First-principles data

r²SCAN gives the (310) surface of Cr4Re (No. 87) (remark: on (310), with the saddle 0.44 eV below the gas) an activation barrier Ea for dissociative adsorption of H2O(g) calculated with the r2SCAN functional of 0.00 eV.
r²SCAN predicts that the (10-10) surface of Tm5MgIn3 (No. 193) (remark: on the Tm side of (10−10), with the saddle 0.79 eV below the gas) has an activation barrier Ea for dissociative adsorption of H2O(g) calculated with the r2SCAN functional of 0.00 eV.
r²SCAN predicts that the (110) surface of L21 Ru2VGe (remark: on (110), with the saddle 0.29 eV below the gas) has an activation barrier Ea for dissociative adsorption of H2O(g) calculated with the r2SCAN functional of 0.00 eV.
r²SCAN gives the (01-18) surface of TiNbC2 (R-3m) (remark: on (01−18), with the saddle 0.12 eV below the gas) an activation barrier Ea for dissociative adsorption of H2O(g) calculated with the r2SCAN functional of 0.00 eV.
r²SCAN gives the (001) surface of Sc2CoIn (No. 123) (remark: on the Sc side of (001), with the saddle 0.76 eV below the gas) an activation barrier Ea for dissociative adsorption of H2O(g) calculated with the r2SCAN functional of 0.00 eV.
r²SCAN predicts that the (111) surface of fcc iridium (No. 225) (remark: on (111)) has an activation barrier Ea for dissociative adsorption of H2O(g) calculated with the r2SCAN functional of 0.45 eV, a r2SCAN E_act for H2O_ads dissociation of 0.86 eV, an energy of the H2O dissociation transition state with the r2SCAN functional of 0.45 eV and a r2SCAN final-state (FS) energy of H2O split into neighbouring adsorbates of -0.05 eV.
r²SCAN gives the (101) surface of ZrGeSb (P4/nmm) (remark: on (101), with the saddle 0.77 eV below the gas) an activation barrier Ea for dissociative adsorption of H2O(g) calculated with the r2SCAN functional of 0.00 eV.
r²SCAN gives the (010) surface of SmIrIn2 (No. 63) (remark: on (010), with the saddle 0.47 eV below the gas) an activation barrier Ea for dissociative adsorption of H2O(g) calculated with the r2SCAN functional of 0.00 eV.
r²SCAN gives the (131) surface of Ta7Nb5 (No. 65) (remark: on the Ta2Nb side of (131), with the saddle 0.75 eV below the gas) an activation barrier Ea for dissociative adsorption of H2O(g) calculated with the r2SCAN functional of 0.00 eV.
the study of a molecule's splitting in DFT (r²SCAN, on a path from the gas that only a learned potential relaxed) gives the (0001) surface of Zr3N2 (No. 166) (remark: on (0001)) an activation barrier Ea for dissociative adsorption of H2O(g) calculated with the r2SCAN functional of 0.00 eV.
r²SCAN gives the (001) surface of Ba2Sn (Pnma) (remark: on (001), with the saddle 0.86 eV below the gas) an activation barrier Ea for dissociative adsorption of H2O(g) calculated with the r2SCAN functional of 0.00 eV.
r²SCAN gives the (110) surface of Fe9Co7 (No. 221) (remark: on the Fe5Co3 side of (110), with the saddle 0.04 eV below the gas) an activation barrier Ea for dissociative adsorption of H2O(g) calculated with the r2SCAN functional of 0.00 eV.
r²SCAN gives the (112) surface of TaNb2B4 (Immm) (remark: on (112), with the saddle 0.44 eV below the gas) an activation barrier Ea for dissociative adsorption of H2O(g) calculated with the r2SCAN functional of 0.00 eV.
r²SCAN gives the (010) surface of NpSc5Ru6 (No. 65) (remark: on (010), with the saddle 0.73 eV below the gas) an activation barrier Ea for dissociative adsorption of H2O(g) calculated with the r2SCAN functional of 0.00 eV.
r²SCAN gives the (112) surface of TaCo2B4 (Immm) (remark: on (112), with the saddle 0.24 eV below the gas) an activation barrier Ea for dissociative adsorption of H2O(g) calculated with the r2SCAN functional of 0.00 eV.
r²SCAN predicts that the (101) surface of ZrRhGe (Pnma) (remark: on (101), with the saddle 0.94 eV below the gas) has an activation barrier Ea for dissociative adsorption of H2O(g) calculated with the r2SCAN functional of 0.00 eV.
r²SCAN gives the (01-18) surface of Hf4C3N (No. 166) (remark: on (01−18), with the saddle 0.59 eV below the gas) an activation barrier Ea for dissociative adsorption of H2O(g) calculated with the r2SCAN functional of 0.00 eV.
r²SCAN predicts that the (01-13) surface of Fe3Co4Ge2 (P-3m1) (remark: on (01−13), O next to Fe, H to Co) has an activation barrier Ea for dissociative adsorption of H2O(g) calculated with the r2SCAN functional of 0.08 eV, a r2SCAN E_act for H2O_ads dissociation of 0.55 eV and an energy of the H2O dissociation transition state with the r2SCAN functional of 0.08 eV.
r²SCAN predicts that the (001) surface of Nd4Bi3Te (I4/mmm) (remark: on the NdBi side of (001), O next to Nd, H to Bi and Nd) has an activation barrier Ea for dissociative adsorption of H2O(g) calculated with the r2SCAN functional of 0.32 eV, a r2SCAN E_act for H2O_ads dissociation of 1.13 eV, an energy of the H2O dissociation transition state with the r2SCAN functional of 0.316 eV and a r2SCAN final-state (FS) energy of H2O split into neighbouring adsorbates of -0.15 eV.
r²SCAN predicts that the (010) surface of Zr3GaC (No. 63) (remark: on (010), with the saddle 0.86 eV below the gas) has an activation barrier Ea for dissociative adsorption of H2O(g) calculated with the r2SCAN functional of 0.00 eV.
the study of a molecule's splitting in DFT (r²SCAN, on a path from the gas that only a learned potential relaxed) gives the (130) surface of Ti3NiN (No. 63) (remark: on (130)) an activation barrier Ea for dissociative adsorption of H2O(g) calculated with the r2SCAN functional of 0.00 eV.
r²SCAN gives the (110) surface of Fe13Co3 (No. 123) (remark: on the Fe side of (110), with the saddle 0.04 eV below the gas) an activation barrier Ea for dissociative adsorption of H2O(g) calculated with the r2SCAN functional of 0.00 eV.
r²SCAN gives the (0001) surface of Ti5Sn3 (No. 193) (remark: on (0001), with the saddle 0.59 eV below the gas) an activation barrier Ea for dissociative adsorption of H2O(g) calculated with the r2SCAN functional of 0.00 eV.
r²SCAN predicts that the (001) surface of Y2Cu2Zn (No. 71) (remark: on (001), with the saddle 0.65 eV below the gas) has an activation barrier Ea for dissociative adsorption of H2O(g) calculated with the r2SCAN functional of 0.00 eV.